- SiH3SiH2 adsorbed on Ru(0001) precovered with 11.8 O per nm², 1.02 nm² cell: rev-vdW-DF2 shortest bond from adsorbate Si to surface Ru 2.45 Å, shortest bond from adsorbate H to surface Ru 1.75 Å, longest Si-H bond length within the adsorbate 1.69 Å, Si-Si bond length within the adsorbate 2.37 Å
- adsorbed cyclo[CH(Si)CHCHCHCH] on the Ru/Si-terminated CsCl-type RuSi(110) surface: rev-vdW-DF2 (remark: some starts fell apart, so it may be short-lived) shortest bond from adsorbate Si to surface Ru 2.39 Å, shortest bond from adsorbate Si to surface Si 2.46 Å, shortest bond from adsorbate C to surface Ru 2.28 Å, Si-C bond length within the adsorbate 1.97 Å, longest C-C bond length within the adsorbate 1.52 Å
- Si(OEt)4 adsorbed on bare RuAl(110), coverage 1.00 per nm², intact: r2SCAN+rVV10 (remark: at best metastable, as a reacted form is lower in r2SCAN+rVV10) shortest bond from adsorbate Si to surface Ru 2.40 Å, shortest bond from adsorbate O to surface Ru 2.23 Å, shortest bond from adsorbate O to surface Al 1.89 Å, largest change in Si-O bond length on adsorption 0.284 Å, largest change in C-H bond length on adsorption 0.030 Å